We ran optB88-vdW on beta′-CdAg and found that its single-crystal elastic constant C44 is 42.44 GPa and its Poisson's ratio (Voigt–Reuss–Hill average) is 0.408.